A substitutional vanadium impurity at the Ga site in zincblende GaAs (F-43m) (charge 0, spin 1, about Td symmetry, nucleus: V with 4 As at 2.47 Å, part of the defect and with the most spin) was studied in hybrid DFT (HSE06) (remark: transition-metal guests' couplings missed their lab check; the orbital term is left out, and may be large), where its isotropic ⁵¹V hyperfine coupling a equals -53.6 MHz and its axial ⁵¹V hyperfine coupling b (A∥ = a + 2b) equals 0.00 MHz.